## Li2CsSb (100) in Pmmn, #59, 4.8 Å slab
HSE results
valence band maximum below the vacuum level: 3.0 eV

## ZnGaNO in Pmc21, (010) surface, 16.7 Å film
LDA results
valence band maximum below the vacuum level: 6.1 eV

## NpSeO5 in P21/m, #11, 2D sheet, 2-layer stack
HSE06+D3(BJ) results
remark: doubtful: the result may owe much to the strain of another method's geometry
valence band maximum below the vacuum level: 7.9 eV

## copper(II) niobate (100) in P-1, #2, 3.6 Å slab
GGA-PBEsol results
remark: not the ground state
valence band maximum below the vacuum level: 5.8 eV